First-principles data

Formula; Space group; Case; Theory; Remark; VBM depth below vacuum [eV]
Al2GaP3 (010); #9; -; r2SCAN+rVV10; -; 5.87
rubidium lanthanum tantalate (RbLaTa2O7); #123; (001) surface plane; r2SCAN; -; 4.72
SnBeSb2 (110); #122; -; r2SCAN+rVV10; -; 4.73
Bi2Mn2Ba2O (11-20); #194; -; r2SCAN+rVV10; -; 3.77
BaSi2O5; Pnma; (100) surface; r2SCAN; -; 5.02
BaSn2P2; R-3m; (0001) surface; r2SCAN; -; 4.08
Ba2VN3; Cmce; (010) surface; r2SCAN; -; 1.97
NiTeO4 (11-1); #13; -; r2SCAN; -; 7.11
natrochalcite-type Ni2NaH3S2O10 (001); -; -; r2SCAN+U; -; 6.96
AgHg2InTe4; I-42m; (001) surface; r2SCAN; -; 5.26
Ga4SiO8 (20-1); #12; -; r2SCAN; -; 8.23
calcium thioaluminate (CaAl2S4); #166; (0001) surface plane; r2SCAN+rVV10; -; 5.63
Tl2SeCl4; P4/mmm; (111) surface; r2SCAN; -; 5.73
Be2ZnSe3 (110); #36; -; r2SCAN+rVV10; -; 6.16
ZnSrAsF (102); #129; -; r2SCAN+rVV10; -; 3.58
BiIn2Sb (110); #122; -; r2SCAN+rVV10; -; 4.49
Na2MgSiO4; Pc; (010) surface; r2SCAN; -; 5.10
Li2CdO2; P-3m1; (0001) surface; r2SCAN; -; 4.01
BaSrPb2O6; Fm-3m; (110) surface; r2SCAN; -; 6.24
ZrCu2Tl2Te4 (010); #21; -; r2SCAN; -; 4.06
In3CuP2S2 (001); #115; -; r2SCAN+rVV10; -; 6.29
PbCl2-type thorium(IV) sulfide (011); #62; -; r2SCAN+rVV10; -; 6.05
ScHo3O6 (21-34); #148; -; r2SCAN+rVV10; 4f levels left out; 5.01
magnesium manganese silicate olivine (100); -; -; r2SCAN+U; -; 4.64